DFT results

Calculations on a 2D slab of Mo3Se5S with GFN1-xTB (tight binding) (remark: doubtful: the cell and its end members may not have kept one structure) yield an alloy formation energy referenced to the corresponding MoS2 and MoSe2 sheets of -4.321 meV/atom.